With r²SCAN, we obtain for an In atom (bonded to 5 O; to 6 O without the defect; 2.34 Å from the defect) at an O vacancy (charge 0; the missing O was bonded to 2 In and 2 Zn; nearest metals Zn at 1.6 Å, Zn at 1.7 Å, In at 2.0 Å, In at 2.3 Å and Ga at 3.3 Å) in a-InGaZnO (In:Ga:Zn = 5:1:3) (remark: not checked against measurements; a learned potential made the glass; the structure isn't a minimum in HSE06; with the core hole its sign may differ) an initial-state In 1s binding-energy shift (relative to its element's mean in the defect-free film) of 0.43 eV and an initial-state In 1s binding-energy shift (relative to the same atom without the defect) of 0.30 eV.
Calculations on an In atom (bonded to 5 O; 3.89 Å from the defect) at interstitial H (charge -1; as H on metal; nearest metals In at 1.9 Å, In at 2.0 Å, Zn at 2.9 Å, In at 3.1 Å and In at 3.1 Å) in a-In-Zn-O (cation ratio In:Zn = 2:1) with r²SCAN (remark: not checked against measurements; a learned potential made the glass; usually not the lowest form at this charge; without the cell's charged background, about 0.2 eV higher per unit of positive charge; with the core hole its sign may differ) yield an initial-state In 1s binding-energy shift (relative to its element's mean in the defect-free film) of -0.54 eV and an initial-state In 1s binding-energy shift (relative to the same atom without the defect) of 0.02 eV.
With r²SCAN, we obtain for an In atom (bonded to 6 O; 3.77 Å from the defect) at an O vacancy holding one H (charge +1; as H on metal; the missing O was bonded to 1 In and 2 Ga; nearest metals Ga at 1.9 Å, Ga at 2.1 Å, In at 2.2 Å, Ga at 3.6 Å and Ga at 3.6 Å) in amorphous In-Ga oxide (In:Ga = 1:5) (remark: not checked against measurements; a learned potential made the glass; without the cell's charged background, about 0.2 eV higher per unit of positive charge; with the core hole its sign may differ) an initial-state In 1s binding-energy shift (relative to its element's mean in the defect-free film) of 0.66 eV and an initial-state In 1s binding-energy shift (relative to the same atom without the defect) of 0.49 eV.
Calculations on an In atom (neighbours O at 2.05, 2.08, 2.09 and 2.22 Å; H at 2.02 Å; nearest metal Zn at 3.15 Å; 2.02 Å from the defect) at an O vacancy holding one H (charge +1; as H on metal; the missing O was bonded to 4 In; nearest metals In at 2.1 Å, In at 2.3 Å, In at 2.3 Å, In at 2.5 Å and In at 3.1 Å) in a-InGaZnO (In:Ga:Zn = 3:1:1) with r²SCAN (remark: not checked against measurements; a learned potential made the glass; without the cell's charged background, about 0.2 eV higher per unit of positive charge; with the core hole its sign may differ) yield an initial-state In 1s binding-energy shift (relative to its element's mean in the defect-free film) of 0.27 eV and an initial-state In 1s binding-energy shift (relative to the same atom without the defect) of 0.19 eV.
With r²SCAN, we obtain for an In atom (with a share of the trapped electrons; neighbours O at 2.07, 2.10, 2.17 and 2.27 Å; nearest metal In at 2.78 Å; 2.5 Å from the defect) at interstitial H (charge -1; as a hydroxyl; nearest metals In at 2.5 Å, In at 2.6 Å, In at 2.7 Å, In at 2.9 Å and In at 3.0 Å) in a-In2O3 (remark: not checked against measurements; a learned potential made the glass; it may ionize in a larger cell; metals trap two of the electrons, and in HSE06 such forms are almost never as stable as charge +1; without the cell's charged background, about 0.2 eV higher per unit of positive charge; with the core hole its sign may differ) an initial-state In 1s binding-energy shift (relative to its element's mean in the defect-free film) of 0.24 eV and an initial-state In 1s binding-energy shift (relative to the same atom without the defect) of 0.22 eV.
Calculations on an In atom (bonded to 4 O; to 6 O without the defect; 2.99 Å from the defect) at interstitial H (charge -1; as a hydroxyl; nearest metals Zn at 2.5 Å, In at 2.5 Å, In at 2.7 Å, In at 2.8 Å and In at 3.0 Å) in a-InGaZnO (In:Ga:Zn = 4:1:1) with r²SCAN (remark: not checked against measurements; a learned potential made the glass; metals trap two of the electrons, and in HSE06 such forms are almost never as stable as charge +1; includes a lasting rearrangement of the glass; without the cell's charged background, about 0.2 eV higher per unit of positive charge; with the core hole its sign may differ) yield an initial-state In 1s binding-energy shift (relative to its element's mean in the defect-free film) of 0.56 eV and an initial-state In 1s binding-energy shift (relative to the same atom without the defect) of -0.10 eV.
Calculations on an In atom (bonded to 5 O and 1 H; to 6 O without the defect; 2.08 Å from the defect) at an O vacancy with one H 3.5 Å away (charge -1; as H on metal; the missing O was bonded to 3 In and 1 Zn; the metals nearest to the vacant site are Zn at 1.5 Å, Zn at 1.7 Å, Zn at 1.8 Å, Zn at 2.4 Å and Zn at 3.2 Å) in a-InGaZnO4 with r²SCAN (remark: not checked against measurements; a learned potential made the glass; metals trap two of the electrons, and in HSE06 such forms are almost never as stable as charge +1; includes a lasting rearrangement of the glass; without the cell's charged background, about 0.2 eV higher per unit of positive charge; with the core hole its sign may differ) yield an initial-state In 1s binding-energy shift (relative to its element's mean in the defect-free film) of 0.10 eV and an initial-state In 1s binding-energy shift (relative to the same atom without the defect) of 0.42 eV.
With r²SCAN, we obtain for an In atom (bonded to 6 O; 2.52 Å from the defect) at an O vacancy with one H 2.2 Å away (charge -1; as H on metal; the missing O was bonded to 2 In and 2 Ga; the metals nearest to the vacant site are In at 1.5 Å, Zn at 1.7 Å, In at 2.3 Å, Ga at 2.8 Å and Ga at 3.7 Å) in a-InGaZnO (In:Ga:Zn = 4:2:3) (remark: not checked against measurements; a learned potential made the glass; metals trap two of the electrons, and in HSE06 such forms are almost never as stable as charge +1; without the cell's charged background, about 0.2 eV higher per unit of positive charge; with the core hole its sign may differ) an initial-state In 1s binding-energy shift (relative to its element's mean in the defect-free film) of -0.05 eV and an initial-state In 1s binding-energy shift (relative to the same atom without the defect) of 0.10 eV.